Calculations on monoclinic Y$_6$Ge$_2$SiTe$_3$ [C2/m] with r²SCAN+rVV10 yield a mean atomic volume of 27 Å3/atom.